DFT results

Task: estimate the DFT-r2SCAN result for a (100) slab of Mg<sub>2</sub>Ir<sub>3</sub>Zn<sub>6</sub> [C2/m] (8.6 Å thick).
Answer: nearest-neighbor distance averaged over all atoms 2.570 angstrom, distance between the top and bottom atomic planes of the slab 7.765 angstrom and minimum interatomic distance 2.503 angstrom

Task: estimate the DFT-r2SCAN result for a (001) slab of HfTi<sub>5</sub>Ga<sub>6</sub> [Immm] (6.0 Å thick).
Answer: nearest-neighbor distance averaged over all atoms 2.804 angstrom, distance between the top and bottom atomic planes of the slab 4.111 angstrom and minimum interatomic distance 2.786 angstrom

Task: estimate the DFT-r2SCAN result for a (001) slab of Y<sub>2</sub>PtSi [P2<sub>1</sub>/m] (7.3 Å thick).
Answer: nearest-neighbor distance averaged over all atoms 2.778 angstrom, distance between the top and bottom atomic planes of the slab 5.883 angstrom and minimum interatomic distance 2.666 angstrom

Task: estimate the DFT-r2SCAN result for a (001) slab of Sr<sub>2</sub>Sn [Pnma] (10.0 Å thick).
Answer: nearest-neighbor distance averaged over all atoms 3.322 angstrom, distance between the top and bottom atomic planes of the slab 8.246 angstrom and minimum interatomic distance 3.298 angstrom

Q: What does DFT-r2SCAN give for a (110) slab of Ag<sub>3</sub>Cu<sub>7</sub> [P4/mmm] (4.0 Å thick)?
A: The nearest-neighbor distance averaged over all atoms is 2.512 angstrom, the distance between the top and bottom atomic planes of the slab is 2.652 angstrom and the minimum interatomic distance is 2.445 angstrom.

Q: What does DFT-r2SCAN give for a (100) slab of Sc<sub>5</sub>SiSe<sub>4</sub> [I4/m] (17.1 Å thick)?
A: The nearest-neighbor distance averaged over all atoms is 2.635 angstrom, the distance between the top and bottom atomic planes of the slab is 16.73 angstrom and the minimum interatomic distance is 2.546 angstrom.

Q: What does DFT-r2SCAN give for a (10-10) slab of β-calcium nitride (5.3 Å thick)?
A: The nearest-neighbor distance averaged over all atoms is 2.220 angstrom, the distance between the top and bottom atomic planes of the slab is 4.037 angstrom and the minimum interatomic distance is 2.118 angstrom.

Task: estimate the DFT-HSE06 result for a (001) slab of FrCdI<sub>3</sub> [C2/m] (12.2 Å thick).
Answer: nearest-neighbor distance averaged over all atoms 3.024 angstrom, distance between the top and bottom atomic planes of the slab 9.340 angstrom and minimum interatomic distance 2.742 angstrom

Q: What does DFT-r2SCAN give for a (100) slab of YNiP<sub>2</sub> [I-4m2] (3.8 Å thick)?
A: The nearest-neighbor distance averaged over all atoms is 2.343 angstrom, the distance between the top and bottom atomic planes of the slab is 2.277 angstrom and the minimum interatomic distance is 2.200 angstrom.

Q: What does DFT-r2SCAN give for a (100) slab of NiSi<sub>2</sub>P<sub>3</sub> [Imm2] (5.2 Å thick)?
A: The nearest-neighbor distance averaged over all atoms is 2.202 angstrom, the distance between the top and bottom atomic planes of the slab is 4.588 angstrom and the minimum interatomic distance is 2.148 angstrom.

Task: estimate the HSE06+D3 result for a nanosheet of AlSCl [P3m1] (2-layer-thick film).
Answer: nearest-neighbor distance averaged over all atoms 2.144 angstrom, thickness excluding van der Waals radii 9.513 angstrom and mean layer spacing 6.473 angstrom

Task: estimate the DFT-HSE06 result for a (110) slab of GaAlAsSb [Pmc2<sub>1</sub>] (14.4 Å thick).
Answer: nearest-neighbor distance averaged over all atoms 2.491 angstrom, distance between the top and bottom atomic planes of the slab 12.82 angstrom and minimum interatomic distance 2.362 angstrom

Q: What does DFT-r2SCAN give for a (100) slab of Ni<sub>2</sub>CuIn [I4/mmm] (7.7 Å thick)?
A: The nearest-neighbor distance averaged over all atoms is 2.506 angstrom, the distance between the top and bottom atomic planes of the slab is 6.276 angstrom and the minimum interatomic distance is 2.455 angstrom.

Task: estimate the DFT-r2SCAN result for a (001) slab of CoCu<sub>2</sub> [P2/m] (12.3 Å thick).
Answer: nearest-neighbor distance averaged over all atoms 2.427 angstrom, distance between the top and bottom atomic planes of the slab 10.38 angstrom and minimum interatomic distance 2.331 angstrom

Q: What does DFT-PBEsol give for a (110) slab of Zr<sub>2</sub>MnRh [P4/mmm] (6.8 Å thick)?
A: The nearest-neighbor distance averaged over all atoms is 2.696 angstrom, the distance between the top and bottom atomic planes of the slab is 4.648 angstrom and the minimum interatomic distance is 2.625 angstrom.

Q: What does DFT-r2SCAN give for a (11-20) slab of RaWF<sub>6</sub> [R-3m] (11.4 Å thick)?
A: The nearest-neighbor distance averaged over all atoms is 2.057 angstrom, the distance between the top and bottom atomic planes of the slab is 10.70 angstrom and the minimum interatomic distance is 1.918 angstrom.